Relaxed structures from a DFT study of Mg on Al's site in a stack of amorphous Al2O3 between TiN(001) electrodes with 5.2 more O per nm²

They can include metastable forms and reference structures, such as a clean host or a free molecule. Learned potentials proposed many of the starting structures, and made any amorphous part.

A periodic cell (Al67MgN65O114Ti65), relaxed in r2SCAN:
312
Lattice="10.79 0 0 0 10.79 0 0.1492 -0.0123 27.499" pbc="T T T"
Ti 8.828 4.163 0.013
N 0.975 0.547 0.132
N 5.154 1.325 0.145
N 9.313 2.183 0.127
N 2.673 2.987 0.141
N 6.807 3.828 0.132
N 0.175 4.617 0.104
Ti 2.315 5.033 0.069
N 4.328 5.471 0.092
N 8.485 6.358 0.112
Ti 10.625 6.855 0.082
Ti 8.066 8.49 0.062
N 7.631 10.468 0.137
N 1.839 7.164 0.235
N 5.946 7.962 0.188
N 10.123 8.848 0.181
N 3.497 9.622 0.201
N 8.88 4.242 2.131
N 9.713 0.109 2.199
Ti 0.987 0.544 2.231
N 3.078 0.924 2.206
Ti 5.151 1.351 2.207
N 7.222 1.756 2.193
Ti 9.306 2.145 2.212
N 0.591 2.584 2.179
Ti 2.692 2.979 2.224
N 4.737 3.408 2.221
Ti 6.78 3.804 2.212
Ti 0.181 4.614 2.197
N 2.253 5.065 2.183
Ti 4.336 5.473 2.239
N 6.393 5.904 2.158
Ti 8.457 6.331 2.195
N 10.549 6.743 2.187
N 3.906 7.561 2.224
Ti 5.934 7.986 2.22
N 8.048 8.41 2.176
N 1.419 9.245 2.222
Ti 3.496 9.649 2.238
N 5.562 10.06 2.206
Ti 7.633 10.496 2.231
Ti 1.869 7.168 2.255
Ti 10.135 8.87 2.258
Ti 9.714 0.108 4.335
N 0.999 0.515 4.332
N 5.156 1.342 4.331
Ti 7.229 1.759 4.335
N 9.302 2.172 4.326
Ti 0.586 2.588 4.341
N 2.664 3 4.333
N 6.81 3.831 4.329
Ti 8.887 4.251 4.302
N 0.171 4.663 4.321
Ti 2.245 5.073 4.312
N 4.323 5.487 4.344
Ti 6.398 5.9 4.314
N 8.47 6.324 4.318
Ti 10.542 6.736 4.298
N 1.83 7.153 4.349
N 5.98 7.982 4.332
Ti 8.055 8.398 4.301
Ti 1.412 9.229 4.339
N 3.49 9.641 4.339
Ti 5.567 10.061 4.347
N 7.643 10.478 4.338
Ti 3.081 0.925 4.353
Ti 4.745 3.412 4.352
Ti 3.903 7.566 4.367
N 10.129 8.819 4.351
Ti 0.99 0.5 6.441
Ti 5.167 1.34 6.439
Ti 9.312 2.158 6.447
Ti 2.658 3.001 6.439
Ti 0.169 4.68 6.433
Ti 8.496 6.351 6.432
N 10.534 6.742 6.447
Ti 6.012 7.992 6.429
Ti 3.49 9.638 6.43
Ti 7.66 10.467 6.447
N 9.72 0.097 6.465
N 3.079 0.924 6.487
N 7.237 1.754 6.471
N 0.591 2.593 6.484
N 4.74 3.416 6.489
Ti 6.822 3.835 6.452
N 8.895 4.253 6.466
N 2.238 5.077 6.477
Ti 4.314 5.49 6.467
N 6.404 5.911 6.46
Ti 1.783 7.153 6.46
N 3.907 7.567 6.496
N 8.058 8.404 6.474
Ti 10.113 8.814 6.47
N 1.407 9.226 6.473
N 5.572 10.057 6.478
N 1.033 0.516 8.495
N 5.151 1.343 8.504
N 9.331 2.176 8.491
N 2.663 2.985 8.508
N 6.835 3.827 8.499
N 0.169 4.687 8.548
N 4.316 5.502 8.508
N 8.459 6.354 8.508
N 1.794 7.142 8.484
N 6.003 7.995 8.5
N 10.097 8.815 8.538
N 3.496 9.63 8.5
N 7.651 10.462 8.538
Ti 3.076 0.894 8.698
Ti 0.633 2.568 8.748
Ti 4.706 3.369 8.745
Ti 8.926 4.232 8.707
Ti 6.462 5.955 8.722
Ti 3.918 7.606 8.666
Ti 7.239 1.726 8.786
Ti 2.179 5.114 8.769
Ti 1.415 9.205 8.812
Ti 5.561 10.048 8.753
Ti 9.769 0.114 8.899
Ti 8.012 8.46 8.898
Ti 10.445 6.785 8.989
O 7.2 1.824 10.531
O 4.786 3.659 10.533
O 8.837 4.167 10.532
O 2.488 5.197 10.537
O 6.233 5.778 10.482
O 3.889 7.331 10.532
O 1.555 9.001 10.518
O 9.987 0.18 10.578
O 3.13 0.887 10.59
O 0.659 2.599 10.623
O 5.525 9.956 10.557
O 10.133 6.927 10.704
Al 4.408 5.565 10.819
O 7.884 8.533 10.804
Mg 6.859 3.896 11.022
Al 10.082 3.401 11.527
Al 2.607 8.096 11.579
Al 4.363 0.098 11.742
Al 2.11 1.862 11.756
Al 9.238 7.972 11.852
Al 6.814 9.616 11.976
Al 7.259 1.446 12.33
O 2.695 3.419 12.293
Al 1.895 5.005 12.314
Al 10.066 0.097 12.414
O 3.575 9.356 12.362
O 8.227 10.659 12.415
O 9.1 2.239 12.454
O 0.167 4.545 12.5
O 10.416 9.105 12.544
O 5.912 0.265 12.624
O 4.524 5.258 12.557
O 1.965 6.794 12.563
O 1.019 0.887 12.717
O 6.311 2.966 12.699
Al 4.506 3.341 12.745
O 3.881 1.444 12.886
O 6.032 8.521 13.232
O 8.602 7.765 13.521
Al 4.383 8.745 13.814
Al 9.286 2.46 14.212
Al 10.404 8.344 14.174
O 10.019 0.544 14.269
O 8.941 4.248 14.324
O 1.904 4.958 14.331
Al 10.768 4.648 14.376
Al 4.808 5.636 14.35
O 3.811 7.178 14.415
O 1.452 8.628 14.419
Al 0.953 1.248 14.514
O 4.386 3.864 14.539
O 6.544 6.111 14.534
O 10.692 6.55 14.457
Al 1.939 6.858 14.456
Al 7.109 7.943 14.536
Al 4.021 1.032 14.643
O 0.165 2.835 14.639
O 2.567 1.983 14.908
O 3.828 10.052 14.919
O 7.987 1.595 15.033
Al 2.77 3.675 15.25
Al 7.813 5.143 15.291
O 7.397 9.696 15.316
Al 8.835 10.696 15.42
O 9.859 9.075 15.703
Al 2.259 9.532 15.657
O 1.321 0.173 15.917
O 5.184 1.475 15.905
Al 6.721 2.282 15.96
O 1.511 6.844 16.226
O 6.073 7.965 16.204
O 6.946 3.978 16.275
O 8.671 6.343 16.323
Al 10.526 6.463 16.29
O 10.687 4.723 16.375
O 4.366 5.553 16.503
O 2.336 3.701 17.006
Al 6.891 9.357 16.981
Al 5.454 6.681 17.187
O 2.782 8.819 17.212
O 8.88 0.106 17.263
Al 0.601 3.635 17.515
Al 9.789 9.244 17.489
O 10.8 1.963 17.572
Al 1.313 0.692 17.659
O 6.932 1.903 17.724
O 3.269 0.875 17.821
Al 5.074 1.428 17.812
Al 1.714 7.433 17.834
Al 3.597 4.689 17.866
O 10.508 7.47 17.867
Al 8.267 6.739 18.011
O 8.133 8.513 17.965
O 0.544 9.89 18.049
O 5.651 10.197 18
Al 6.849 3.832 18.144
O 6.729 5.86 18.148
O 4.847 3.341 18.17
Al 4.128 9.241 18.219
Al 9.002 1.673 18.273
O 8.709 3.524 18.37
O 2.359 5.892 18.497
O 4.709 7.585 18.516
O 0.367 3.966 19.323
O 9.174 6.155 19.477
O 1.464 0.72 19.564
Al 3.195 1.023 19.619
O 1.433 7.856 19.641
O 5.019 1.269 19.745
Al 9.439 4.399 19.693
O 4.32 5.272 19.806
Al 0.934 9.79 19.798
O 3.72 9.901 19.821
O 6.611 3.785 19.903
Al 10.438 7.422 19.895
O 9.198 1.233 20.041
Al 4.842 3.369 20.139
Al 5.272 6.886 20.113
O 9.987 9.205 20.096
O 3.055 2.774 20.188
Al 2.76 6.281 20.181
Al 5.639 10.312 20.241
O 6.2 8.521 20.384
Al 1.519 3.481 20.623
Al 8.825 10.341 21.011
O 3.747 7.465 21.102
O 7.094 0.163 21.181
O 1.854 5.144 21.208
O 8.903 3.892 21.32
O 6.543 6.2 21.282
O 1.659 9.78 21.435
Al 6.902 4.383 21.533
Al 9.636 2.122 21.647
O 10.634 6.857 21.642
Al 3.384 9.172 21.617
Al 6.966 7.856 21.817
O 0.555 2.675 21.857
O 5.337 3.46 21.927
O 4.887 10.106 21.935
O 8.479 8.704 22.046
O 9.886 0.331 22.257
Al 0.93 5.768 22.536
Al 6.029 0.41 22.681
Al 0.657 10.454 22.74
Al 9.743 7.799 22.868
O 7.285 4.63 23.284
O 4.718 1.38 23.441
O 9.037 2.453 23.4
O 1.629 0.924 23.527
Al 4.499 3.327 23.536
O 2.757 3.526 23.466
O 6.41 7.744 23.515
O 0.222 8.876 23.5
O 3.037 9.434 23.48
Al 1.241 2.716 23.617
Al 9.011 4.323 23.638
O 0.138 4.575 23.612
O 2 6.723 23.572
O 9.01 6.45 23.725
O 4.687 5.289 23.798
O 7.331 10.64 23.8
Al 3.301 0.377 23.983
Al 6.286 5.955 23.965
Al 1.821 8.374 24.216
Al 8.532 1.079 24.432
Al 3.242 5.859 24.555
Al 6.955 9.056 24.629
O 0.693 2.877 25.44
O 4.877 3.317 25.404
O 9.721 0.256 25.455
O 9.201 4.528 25.525
Al 0.338 4.763 25.499
Al 8.752 6.48 25.512
O 3.783 7.291 25.511
O 7.455 1.82 25.608
O 6.908 6.022 25.617
O 8.233 8.299 25.615
O 5.676 9.72 25.613
O 3.256 0.763 25.669
O 2.141 5.093 25.696
O 10.633 6.56 25.751
O 1.581 9.095 25.75
Ti 4.897 3.366 27.109
Ti 9.864 0.108 27.208
Ti 7.341 1.724 27.331
Ti 0.756 2.518 27.269
Ti 3.995 7.545 27.251
Ti 5.657 10.003 27.346
Ti 3.244 0.912 27.375
Ti 6.485 5.91 27.463
Ti 1.569 9.265 27.461
